Calculated properties

Ru(0001) (clean), band of the bend of CH bonded to two C and Ru (the 7th highest in wavenumber of 7 such; 6 modes per cell) at the reacting site after the step RuCp2 → Ru(C5H5)* + C5H5*, 1.0 nm² cell by r2SCAN+rVV10 (remark: such values missed their lab check in r2SCAN+rVV10; the product may have lower forms) → lowest harmonic normal-mode frequency within the band 730 1/cm, harmonic wavenumber of the highest mode in the band 800 1/cm
α-cristobalite SiO2(101) surface with 4.9 single silanol groups per nm², band of the skeletal bend at CH bonded to two C and Zr (the lower in wavenumber of 2 such; 2 modes per cell) at the reacting site after the step O-SiMe3* + ZrCp(NMe2)3 → O-Zr(C5H5)(NMe2)2* + SiMe3(NMe2) (earlier: SiMe3(NMe2) binds at O-H and loses NMe2 as HNMe2), 1.6 nm² cell by r2SCAN+rVV10 (remark: such values missed their lab check in r2SCAN+rVV10; the product may have lower forms) → lowest harmonic normal-mode frequency within the band 626 1/cm, harmonic wavenumber of the highest mode in the band 630 1/cm
Si(100)-(2×1):H with one H bonded to each Si of every dimer, band of the bend of SiH bonded to three Si (2 modes per cell) at the reacting site before the step Si-H* + SiPh(OMe)3 → Si-SiPh(OMe)2* + MeOH, 1.2 nm² cell by r2SCAN+rVV10 → lowest harmonic normal-mode frequency within the band 613 1/cm, harmonic wavenumber of the highest mode in the band 621 1/cm
Ir(111) (clean), band of the rock of CH3 bonded to C (mixed with the twist of CH2 bonded to C and Ir; twist of CH2 bonded to C and Zn; the highest in wavenumber of 3 such; 2 modes per cell) at the reacting site after the step ZnEt2 → ZnEt* + Et*, 1.0 nm² cell by r2SCAN+rVV10 (remark: such values missed their lab check in r2SCAN+rVV10; noisy force constants; the product may have lower forms) → lowest harmonic normal-mode frequency within the band 1229 1/cm, harmonic wavenumber of the highest mode in the band 1236 1/cm